Calculated properties

Formula  Space group  System  Method  Remark  Result
Cd7ZnS8  Amm2  Se incorporated on the S sublattice (site 1 of 6), 1 out of 16  LAK  -  theoretical widest gap in the density of states around EF 1.915 eV; theoretical gap between the highest occupied and lowest unoccupied levels 1.915 eV
LiMgH3  R-3  (11-20)-oriented surface, film thickness 9.9 Å  r²SCAN  -  surface energy γ 0.7 J/m²
KNaLaNbO5  P4/nmm  (100) surface, 11.5 Å film  GGA-PBEsol  -  E_vac − E_CBM 1.2 eV
TaCuAl2  P4/mmm  neutral Al vacancy, 32-atom cell, μi = μi(pure element)  PET-OMAD-S (machine-learned potential)  -  energy of formation 2.2 eV
La4SnPb3O4  I4mm  -  HISS  doubtful  density of electronic states g(E) within roughly 0.4 eV on either side of the Fermi level 0.189 states/eV per atom
PbSiGe16C2  Pm  -  PET-MAD-S 1.6 (machine-learned potential)  -  aggregate shear-wave velocity VS 2.657 km s⁻¹; θD from the mean sound velocity 317.2 K
Sr6Sn2O  P-3m1  -  GGA-PBEsol  -  Voigt–Reuss–Hill shear modulus 18.47 GPa; polycrystalline Young's modulus (Hill) 46.37 GPa; elastic stiffness coefficient c11 68.47 GPa; elastic stiffness coefficient c12 15.38 GPa; elastic stiffness coefficient c13 11.65 GPa; elastic stiffness coefficient c33 69.58 GPa
Au3AgCu2  P4/mmm  -  r²SCAN  -  mean atomic volume 15 A^3/atom